Computed values

- Hf9Si8N16 (space group P-62m), (0001) surface: r²SCAN adsorption energy of whole H2O in r2SCAN -0.15 eV
- CrB-type scandium monosilicide(010): r²SCAN adsorption energy of whole H2O in r2SCAN -0.81 eV